Simulation summary

1. Cu2TiS3 (Cc): r2SCAN average QTAIM atomic volume of Cu 13.4 Å^3, average QTAIM atomic volume of Ti 10.6 Å^3, average QTAIM atomic volume of S 24.7 Å^3
2. Sc3Te4 (C2/m): r2SCAN+rVV10 average QTAIM atomic volume of Sc 12.0 Å^3, average QTAIM atomic volume of Te 40.9 Å^3
3. AgPdF6 (Cc): r2SCAN average QTAIM atomic volume of Ag 14.8 Å^3, average QTAIM atomic volume of Pd 10.4 Å^3, average QTAIM atomic volume of F 13.3 Å^3
4. Li3Ba6I14 (P3): r2SCAN+rVV10 average QTAIM atomic volume of Li 4.1 Å^3, average QTAIM atomic volume of Ba 29.7 Å^3, average QTAIM atomic volume of I 51.2 Å^3